Crystal & Space group & System & Functional & Remark & Average electron effective mass [m_e] & experiment \\
\hline
Cl6 Mg2 Zn1 & C2/m, No. 12 & 2D form, 2L & LDA & - & 0.41 & - \\
beta-GaAlO$_{3}$ & C2/m, No. 12 & - & PBE & - & 0.31 & - \\
Ge3 N8 Si1 Sn2 & C2, No. 5 & - & PBE & - & 0.18 & - \\
Ge2 Mg1 N8 Si2 Zn3 & P1, No. 1 & - & GLLB-SC & - & 0.28 & - \\
silicon(IV) oxide & P6$_{2}$22, No. 180 & - & LDA & - & 0.53 & SiO2 (amorphous): electron mass 0.5 m_e (film, tunnelling effective mass, thermally grown thin oxide, Fowler-Nordheim tunnelling) \\
gallium monotelluride & R3m, No. 160 & 2D form, 1L & optB88-vdW & - & 0.30 & - \\
Cd4 S2 Se1 Te1 & I-42m, No. 121 & - & PW91 & - & 0.08 & - \\
Br2 Cs2 I4 Sn1 & Imm2, No. 44 & - & PBEsol & doubtful: the gap is so narrow that the bands may be inverted & 0.18 & - \\
FeC2N2Te2 & C2/m & - & GLLB-SC & doubtful & 0.58 & - \\
Mn2 Nb1 O7 V1 & Cm, No. 8 & - & PBEsol & - & 2.01 & - \\
Ca1 Hf1 O6 Pb1 Sn1 & Pmm2, No. 25 & - & PBE & - & 0.61 & - \\
Pb2SnGeCl8 & P2/m & - & PBEsol & - & 0.47 & - \\
La1 Nb1 O1 Pb2 S5 & Pmm2, No. 25 & - & PBEsol & - & 0.37 & - \\
sodium orthothioborate & C2/c, No. 15 & - & LDA+SOC & - & 1.39 & - \\
Hf1 S1 Se1 & P2/m, No. 10 & 2D form, 2L & rev-vdW-DF2 & - & 0.33 & - \\
Al2 As3 Ga2 Sb1 & R3m, No. 160 & - & LDA & doubtful: the gap is so narrow that the bands may be inverted & 0.03 & - \\
germanium(II) selenide & - & 2D form & PBEsol+SOC & - & 0.17 & - \\
Nb1 O10 Ta1 V2 & P1, No. 1 & - & PBEsol & - & 1.28 & - \\
Cd3 S1 Se2 Te1 Zn1 & Cm, No. 8 & - & PBEsol & - & 0.06 & - \\
Cs2PbGeI6 & P4/m & - & TPSS & - & 0.19 & - \\
α-silver orthovanadate & - & - & PBEsol & - & 1.31 & - \\
K4 S1 Se5 & Cm, No. 8 & - & PBE+D4 & - & 0.45 & - \\
Al1 In1 N7 Sc4 Y1 & Imm2, No. 44 & - & PBE & - & 0.31 & - \\
Ge1 O12 Si2 Sn3 & P2, No. 3 & - & PBE & - & 0.43 & - \\
Hf1 O8 Si2 Zr1 & I-4m2, No. 119 & - & PBE & - & 2.03 & - \\
Pt1 S4 Sn1 & - & 2D form & PBE & - & 0.51 & - \\
S5 Se3 Sn4 & R3m, No. 160 & - & r²SCAN & - & 0.37 & - \\
Ga1 Ge1 O7 Sc1 Si1 & P1, No. 1 & - & rSCAN & - & 0.46 & - \\
Ga2 La3 Sc1 Te9 & P31m, No. 157 & - & PBE+D3(BJ) & doubtful & 0.33 & - \\
Cs2 Pd2 Pt1 S4 & Fmmm, No. 69 & - & PBEsol & - & 1.41 & - \\
Ga3 Li2 Na1 S3 Se3 & P31m, No. 157 & - & r2SCAN+D4 & - & 0.42 & - \\
Ag2Al2Se3S & C2 & - & PBEsol & - & 0.15 & - \\